Simulation summary

MnNiSeS [#25], uniaxial strain ε = -1% along [010] by r²SCAN+rVV10 => density of electronic states g(E) within roughly 0.2 eV on either side of the Fermi level 0.467 states/eV per atom, mean Fermi velocity ⟨vF⟩ 3.479 10⁵ m/s, strain energy per atom 0.784 meV atom⁻¹, uniaxial stress σ (positive in tension) -1.418 GPa